Calculated properties

crystal & system & method & remark & Bader charge on Ru in the ground state [e] & final-state Bader charge of Ru, including the core-hole charge [e] \\
\hline
bare Ru(0001) surface & surface Ru atom (bonded to 9 Ru, and to Hf of the adsorbate; level with the adsorbate-free surface's top heavy atom) beside the adsorbed product of the step HfCl4 → HfCl3* + Cl*, at a coverage of 0.99/nm² & r2SCAN on r2SCAN+rVV10 geometries & the product may have lower forms & -0.42 & -0.66 \\